{"formula": "Mn2Pd9Zn", "sg": "P4/mmm", "xc": "r2SCAN", "logarithmic derivative of the magnetic moment with respect to volume": 0.28, "K [GPa]": 164}
{"formula": "Co4Ga3Ge", "sg": "P4/mmm", "xc": "r2SCAN", "logarithmic derivative of the magnetic moment with respect to volume": 1.94, "K [GPa]": 180}